DFT results

formula & space group & case & method & result \\
\hline
L10 NiFe & No. 123 & +1.5% biaxial strain in the (100) plane & EAM (force field) & lowest optical phonon at the zone centre (negative if imaginary) 185.2 cm⁻¹ \\
Cu2GaAlO4 & No. 164 & +2% biaxial strain in the (0001) plane & DFT (PBEsol) & calculated smallest direct gap 2.014 eV \\